DFT results

MoB2 (Pmmn) | DFT (PBEsol) | formation energy: -0.4 eV per atom [measured: MoB2 (phase not stated): formation enthalpy = -0.332 eV/atom (298 K)]
Co1 H1 O2 (#36) | r2SCAN+rVV10 | lattice constant a: 2.830 Å | lattice constant b: 11.74 Å | lattice constant c: 3.760 Å | density: 4.890 g/cm³ | mean distance to the nearest neighbour: 1.448 Å | mean distance from Co to its 6 nearest neighbours: 1.900 Å [measured: Co1 H1 O2 (R-3m): density = 4.6 g/cm³]
Al1 Cd1 In2 Pt2 (#115) | r2SCAN+SOC | volume: 21 Å³ per atom
Ta4 V1 W1 (#123) | PET-MAD-S 1.6 (machine-learned potential) (remark: without LO-TO splitting) | highest zone-center phonon frequency: 225 cm⁻¹
Rb2AlF6 (P-3m1) | DFT (r2SCAN) | formation energy: -3.1 eV per atom
CaOCl (C2/m) | optB88-vdW | theoretical smallest direct gap: 3.371 eV
Ag2 Ca3 Zn1 (#123) | DFT-LDA | volume: 23 Å³ per atom
Ge4 Ta1 V1 (#12), at a pressure of 20 GPa | DFT (r2SCAN) | volume: 14 Å³ per atom